Simulation summary

With PBE, we obtain for zircon-type ZrSiO4 an energy of formation of -3.1 eV per atom. As measured, it has a formation enthalpy of -2033.4 kJ/mol, or -3.5125 eV/atom (zircon, 298 K).

With r2SCAN+rVV10, we obtain for SnSb2Te4 in R-3m (remark: doubtful: it includes the strain energy of another functional's geometry) an energy of formation of -0.2 eV per atom. Experiment gives SnSb2Te4 (R-3m) a formation enthalpy of -143.6 kJ/mol (298 K, EMF measurements).

Calculations on Ga3PSb2 in I-4m2 with PBE yield an energy of formation of -0.2 eV per atom.

Calculations on Hf3WO8 in P1, No. 1 with PBE yield an energy of formation of -3.0 eV per atom.

Calculations on RuCo3Ni2 in Pmmm, No. 47 with PET-OMat-S (machine-learned potential) yield an energy of formation of 0.1 eV per atom.

With LDA, we obtain for HfN in P63/mmc, No. 194 (remark: doubtful: it includes the strain energy of another functional's geometry) an energy of formation of -2.2 eV per atom. Experiment gives HfN (Fm-3m) a formation enthalpy of -369.2 kJ/mol (298.15 K).

With LDA, we obtain for Ti2GeSi3 in C2, No. 5 (remark: doubtful: it includes the strain energy of another functional's geometry) an energy of formation of -0.6 eV per atom.

Calculations on a sheet of PdPtBr2Cl2 with PBEsol yield an energy of formation of -0.4 eV per atom.

With PBE, we obtain for RbSrCl3 in Cmcm, No. 63 an energy of formation of -2.3 eV per atom.

Calculations on hexagonal ReB2 with PBE (remark: doubtful: it includes the strain energy of another functional's geometry) yield an energy of formation of -0.5 eV per atom.

With PBEsol, we obtain for Ga2AlNP2 in P3m1, No. 156 an energy of formation of -0.3 eV per atom.

Calculations on In2Ga in I4/mmm, No. 139 with r2SCAN+D3(BJ) (remark: doubtful: it includes the strain energy of another functional's geometry) yield an energy of formation of 0.1 eV per atom.

With SevenNet-l3i5 (machine-learned potential), we obtain for Ti2NF2Br in Pmmm, No. 47 an energy of formation of -2.2 eV per atom.

With r2SCAN+D3(BJ), we obtain for GaAl5N6 in P31m, No. 157 (remark: doubtful: it includes the strain energy of another functional's geometry) an energy of formation of -1.5 eV per atom.

Calculations on Ta9Co2S6 in P-62m, No. 189 with SevenNet-l3i5 (machine-learned potential) yield an energy of formation of -0.8 eV per atom.

With PBE, we obtain for CsRbNa4B2O6 in Pmm2, No. 25 an energy of formation of -2.0 eV per atom.